[LAK on r²SCAN geometries] a-InGaZnO4 model prepared by cooling at 3 K/ps, O atom (bonded to 1 In and 2 Zn; 3.37 Å from the defect) at interstitial H (charge -1; as a hydroxyl; nearest metals Ga at 2.4 Å, Zn at 2.5 Å, Zn at 2.9 Å, Zn at 2.9 Å and Ga at 3.1 Å) (remark: such values missed their lab check; a learned potential made the glass; metals trap two of the electrons, and in HSE06 such forms are almost never as stable as charge +1; the sign means little, as η is near 1): oxygen-17 quadrupolar coupling C_Q = 3.66 MHz